Calculated properties

When a regular O atom near the interface of Al2O3 on cation-terminated In0.5Ga0.5As(001) (0.5 Å into the amorphous Al2O3 from interface 1, the upper cation-terminated (001) face of In0.5Ga0.5As against Al2O3, total charge +1, reaction: H in a bond of the channel → H on the interface's O) is calculated with r2SCAN (remark: one path at one site in one model; the bonds that change differ from those named; the products have a lower arrangement; not checked against measurements), the reverse barrier is 0.40 eV and the reaction energy (final less initial state) is 0.45 eV.

We ran r²SCAN on HSE06 geometries on a substitutional In impurity next to a substitutional Au impurity in diamond cubic Si (charge 0, spin 1, about C3v symmetry) (remark: the ground state is unsure) and found that its net spin on all the Au atoms is 0.28 electrons, its net spin on all the In atoms is 0.02 electrons and its net spin on all the Si atoms is 1.70 electrons.

We ran TASK on r²SCAN geometries on Ga-site-doped GaAs (F-43m) with 3.4×10²⁰ Ca atoms per cm³ (1.56% of that sublattice) (periodic array of neutral dopants, at the undoped r2SCAN lattice, no spin-orbit coupling) (remark: the same calculation in HSE06 missed its lab check) and found that its calculated change in the band gap on doping (between the host-like band edges) is -0.023 eV.

We ran LAK on r²SCAN geometries on a Zn atom (bonded to 4 O; 3.80 Å from the defect) at an O vacancy (charge +2; the missing O was bonded to 1 Ga and 2 Zn; nearest metals Zn at 1.9 Å, Ga at 2.4 Å, Zn at 2.4 Å, Ga at 2.7 Å and Zn at 2.8 Å) in a-GaZnO (Ga:Zn = 1:1) (remark: such values missed their lab check; a learned potential made the glass) and found that its quadrupole coupling C_Q of ⁶⁷Zn is 23.6 MHz.

We ran PBEsol on HSE06 geometries on Li on Ga's site next to Mn on Ga's site in wurtzite GaN (space group P63mc) (charge 0, spin 1, about Cs symmetry, nucleus: Ga with 4 N at 1.93 to 2.02 Å, 3.19 Å from the atom with the most spin) and found that its quadrupole coupling eQVzz/h of ⁶⁹Ga is 19.7 MHz and its net spin on the atom (in its Voronoi cell) is 0.007 electrons.

We ran r²SCAN+rVV10 on a free-standing (010) nanosheet of β-Ga₂O₃ (C2/m) containing 7 layers of cations (indexed on a 12.2 × 3.0 × 5.8 Å cell, bare) (remark: not checked against measurements) and found that its spacing between cation layers 1 and 2 (counted from the surface, mean of both faces) is 1.734 Å, its spacing between cation layers 2 and 3 (counted from the surface, mean of both faces) is 1.485 Å and its spacing between cation layers 3 and 4 (counted from the surface, mean of both faces) is 1.537 Å.

We ran harmonic transition-state theory on optB88-vdW//rev-vdW-DF2 on SiH₃N(CH₃)₂* → SiH₂N(CH₃)₂* + H* on Br-precovered, Si-terminated tetragonal WSi₂(112) (6.4 Br/nm²) (1.24 nm² cell) (remark: the same calculation in rev-vdW-DF2 missed its lab check on clean surfaces' barriers; the surface itself rearranges; the layer has a lower arrangement that the search missed; the layer rearranges into a higher form than its reference, and a lower one may exist; DFT didn't follow the whole path; may be too fast, as any rise to the separated fragments isn't counted) and found that its log10 of the forward rate constant in s⁻¹ (200 °C) is -2.7, its log10 of the forward rate constant in s⁻¹ (300 °C) is -0.5 and its log10 of the forward rate constant in s⁻¹ (400 °C) is 1.0.

When gaseous AlH2(iPr) (name: dihydrido(isopropyl)aluminium) is calculated with binary-encounter-Bethe (BEB) theory on G0W0 levels//ωB97X-D3(BJ) (remark: not checked against measurements), the electron-impact ionization rate coefficient (Maxwellian electrons, kT = 2 eV) is 3.3e-16 m³/s, the electron-impact ionization rate coefficient (Maxwellian electrons, kT = 3 eV) is 2.8e-15 m³/s, the electron-impact ionization rate coefficient (Maxwellian electrons, kT = 5 eV) is 1.9e-14 m³/s and the electron-impact ionization rate coefficient (Maxwellian electrons, kT = 10 eV) is 9.8e-14 m³/s.

When an O atom (bonded to 1 In and 3 Zn; 2.64 Å from the defect) at an O vacancy holding one H (charge -1; as H on metal; the missing O was bonded to 4 Zn; nearest metals Zn at 1.7 Å, Zn at 1.8 Å, Zn at 2.3 Å, Zn at 3.2 Å and Zn at 3.4 Å) in a-InZnO (In:Zn = 1:2) is calculated with r2SCAN (remark: not checked against measurements; a learned potential made the glass; it may ionize in a larger cell; metals trap two of the electrons, and in HSE06 such forms are almost never as stable as charge +1; includes a lasting rearrangement of the glass; without the cell's charged background, about 0.2 eV higher per unit of positive charge; with the core hole its sign may differ), the initial-state O 1s binding-energy shift (relative to its element's mean in the defect-free film) is 0.17 eV and the initial-state O 1s binding-energy shift (relative to the same atom without the defect) is 0.14 eV.

When SiH₃CH₃* → SiH₂CH₃* + H* on I-precovered, Si-terminated tetragonal MoSi₂(112) (5.6 I/nm²) (1.24 nm² cell) is calculated with rev-vdW-DF2 (remark: this method missed its lab check on clean surfaces' barriers; the layer rearranges into a higher form than its reference, and a lower one may exist; the surface itself rearranges; the barrier may be far too high, as the path may not begin at the reactant's lowest pose; the search may have missed a lower arrangement of the layer), the reverse activation barrier from the separately adsorbed products is 0.93 eV.

When a substitutional Zr impurity at the Hf site next to a substitutional F impurity at the O site in monoclinic HfO₂ (space group P2₁/c) (in its lowest form at each charge) is calculated with HSE06 (remark: not checked against measurements), the relaxation volume (charge +1, Fermi level at the valence band top) is 0.7 Å³, the relaxation volume (charge +1, Fermi level at the conduction band bottom) is 0.8 Å³, the slope of the formation energy with tensile biaxial strain in the (001) plane (charge +1, Fermi level at the valence band top) is 9 meV/% and the slope of the formation energy with tensile strain under uniaxial stress along [100] (charge +1, Fermi level at the valence band top) is 25 meV/%.

We ran r2SCAN on an O atom (bonded to 3 In and 1 Zn; 2.68 Å from the defect) at an O vacancy with one H 2.5 Å away (charge -1; as H on metal; the missing O was bonded to 3 In and 1 Ga; the metals nearest to the vacant site are Ga at 1.6 Å, In at 2.1 Å, In at 2.2 Å, In at 2.4 Å and In at 3.6 Å) in amorphous In-Ga-Zn oxide (In:Ga:Zn = 10:1:1) (remark: such values missed their lab check; a learned potential made the glass; the structure isn't a minimum in HSE06; metals trap two of the electrons, and in HSE06 such forms are almost never as stable as charge +1) and found that its quadrupole coupling C_Q of ¹⁷O is 1.24 MHz and its field-gradient asymmetry η is 0.81.